First-principles data

Q: What does DFT-r2SCAN give for heavily doped SiGe (F-43m) with 3.12% substitution of Ge by C ([C] = 7.3×10²⁰ cm⁻³) (ordered alloy, periodically repeated neutral dopants, lattice constants fixed at the undoped r2SCAN values, no SOC) (remark: not checked against measurements)?
A: The shift of the valence band edge on doping (aligned at the host's cores) is -0.016 eV, the spectral weight kept by the valence band edge is 96 %, the share of the valence band edge on C is 1.2 %, the shift of the conduction band edge on doping (aligned at the host's cores) is -0.043 eV, the spectral weight kept by the conduction band edge is 88 % and the share of the conduction band edge on C is 1.8 %.

Q: What does LAK on r2SCAN+rVV10 geometries give for 2H-WS2 (P63/mmc) with P on 6.25% of the S sites (2.3×10²¹ cm⁻³) (bulk layered crystal, periodic array of neutral dopants, at the undoped r2SCAN+rVV10 lattice, no spin-orbit coupling) (remark: not checked against measurements)?
A: The shift of the valence band edge on doping (aligned at the host's cores) is 0.289 eV, the spectral weight kept by the valence band edge is 88 %, the share of the valence band edge on P is 9.4 %, the shift of the conduction band edge on doping (aligned at the host's cores) is 0.067 eV, the spectral weight kept by the conduction band edge is 94 % and the share of the conduction band edge on P is 0.7 %.